DFT results

When SnCu₃ in Pm3̄m is calculated with DFT (r2SCAN), the Cu 3d orbital occupancy per atom is 9.8, the occupied Cu 3d band centre relative to EF is -3.41 eV, the Sn 5s orbital occupancy per atom is 1.5, the occupied Sn 5s band centre relative to EF is -8.18 eV, the Sn 5p orbital occupancy per atom is 3.3 and the occupied Sn 5p band centre relative to EF is -4.15 eV. When C₄H₁₆N₁₀O₆S in P1̄ is calculated with r2SCAN+rVV10, the C 2p orbital occupancy per atom is 1.9, the VBM-referenced center of mass of the occupied C 2p partial DOS is -7.31 eV, the H 1s orbital occupancy per atom is 0.4, the VBM-referenced center of mass of the occupied H 1s partial DOS is -8.55 eV, the O 2p orbital occupancy per atom is 4.9 and the VBM-referenced center of mass of the occupied O 2p partial DOS is -4.45 eV. We ran r2SCAN+rVV10 on KCsGeSe₂S in C2/m and found that its Ge 4p orbital occupancy per atom is 2.3, its Se 4p orbital occupancy per atom is 4.7, its VBM-referenced center of mass of the occupied Se 4p partial DOS is -1.53 eV, its S 3p orbital occupancy per atom is 4.9 and its VBM-referenced center of mass of the occupied S 3p partial DOS is -1.45 eV. When C14H16N2O4 in Pc is calculated with r2SCAN+rVV10, the N 2p orbital occupancy per atom is 3.6 and the VBM-referenced center of mass of the occupied N 2p partial DOS is -3.67 eV. When GaRhBa in P2₁3 is calculated with DFT (r2SCAN), the Ga 4p orbital occupancy per atom is 2.3 and the occupied Ga 4p band centre relative to EF is -2.22 eV. We ran DFT (r2SCAN) on Ca2Pt3AuAl4 in P-4m2 and found that its Pt 5d orbital occupancy per atom is 9.2, its occupied Pt 5d band centre relative to EF is -3.84 eV, its Au 5d orbital occupancy per atom is 9.6, its occupied Au 5d band centre relative to EF is -5.68 eV, its Al 3p orbital occupancy per atom is 2.3 and its occupied Al 3p band centre relative to EF is -3.49 eV. When PuCr₂CuO₈ in Cmmm is calculated with r2SCAN+U, the Cu 3d orbital occupancy per atom is 9.1, the occupied Cu 3d band centre relative to EF is -3.42 eV, the Cr 3d orbital occupancy per atom is 4.0, the occupied Cr 3d band centre relative to EF is -3.22 eV, the Pu 6d orbital occupancy per atom is 1.5 and the occupied Pu 6d band centre relative to EF is -4.78 eV. When PtNbGe in P6̄2m is calculated with DFT (r2SCAN), the Nb 4d orbital occupancy per atom is 4.3, the occupied Nb 4d band centre relative to EF is -2.58 eV, the Pt 5d orbital occupancy per atom is 8.9, the occupied Pt 5d band centre relative to EF is -4.37 eV, the Ge 4s orbital occupancy per atom is 1.3 and the occupied Ge 4s band centre relative to EF is -10.19 eV. When C15 Mg₂Pr is calculated with DFT (r2SCAN), the Pr 5d orbital occupancy per atom is 2.8 and the occupied Pr 5d band centre relative to EF is -1.12 eV. We ran DFT (r2SCAN) on Co₄VHf in F4̄3m and found that its Hf 5d orbital occupancy per atom is 3.3, its occupied Hf 5d band centre relative to EF is -2.62 eV, its V 3d orbital occupancy per atom is 3.9, its occupied V 3d band centre relative to EF is -1.43 eV, its Co 3d orbital occupancy per atom is 7.8 and its occupied Co 3d band centre relative to EF is -2.55 eV. When RbMnGaF6 in P312 is calculated with r2SCAN+U, the Rb 4p orbital occupancy per atom is 6.0, the VBM-referenced center of mass of the occupied Rb 4p partial DOS is -8.81 eV, the Mn 3d orbital occupancy per atom is 5.1, the VBM-referenced center of mass of the occupied Mn 3d partial DOS is -1.56 eV, the Ga 4s orbital occupancy per atom is 0.4 and the VBM-referenced center of mass of the occupied Ga 4s partial DOS is -7.10 eV. When Ga₅Co₆Zr in Cmmm is calculated with DFT (r2SCAN), the Ga 4p orbital occupancy per atom is 2.4 and the occupied Ga 4p band centre relative to EF is -4.27 eV.